DFT results

wolframite-type ScNbO4 in P2/c
functional: GGA-PBE
mean distance from Nb to its 6 nearest neighbours: 2.021 Å

ordered TiTa0.5Nb0.5O4 in Immm
functional: GGA-PBEsol
mean distance from Nb to its 6 nearest neighbours: 2.026 Å